{"compound": "FeRh4CuIn2", "space_group": "P4/mmm, tetragonal", "method": "r2SCAN", "free-carrier plasma energy without interband screening [eV]": 4.44, "plasmonic quality factor −ε1/ε2 at 633 nm": 0.06, "total solar absorptance of an opaque surface [%]": 41, "visible light transmittance of a 10 nm film [%]": 19, "hyperbolic window width [eV]": 0.00, "interband ε2 averaged over 800–2500 nm": 27}
{"compound": "Rh5Ir", "space_group": "Cmmm, orthorhombic", "method": "r2SCAN", "K0 [GPa]": 298}